triclinic CsAu(IO3)4 (space group P-1) was studied in r²SCAN, where its magnetic moment per atom equals 0.0 μ_B/atom.
Within r²SCAN, tetragonal Cu2BeSiSe4 (space group I-42m) is found to have a magnetic moment per atom of 0.0 μ_B/atom.
Within GGA-PBE, SrRh3B2 (space group P6/mmm) is found to have a magnetic moment per atom of 0.0 μ_B/atom.
Within r2SCAN+rVV10, antiperovskite La3AlC is found to have a magnetic moment per atom of 0.0 μ_B/atom.
hexagonal Sr3SbBO3 (space group P63/mmc) was studied in r2SCAN+rVV10, where its magnetic moment per atom equals 0.0 μ_B/atom.
Within r2SCAN+rVV10, orthorhombic Na3Cu3Se2S (space group Cmcm) is found to have a magnetic moment per atom of 0.0 μ_B/atom.
BaCaSn2 (space group Pmmn) was studied in GGA-PBE, where its magnetic moment per atom equals 0.0 μ_B/atom.
Within r²SCAN, monoclinic BaB2O3(OH)2 (space group P2/c) is found to have a magnetic moment per atom of 0.0 μ_B/atom.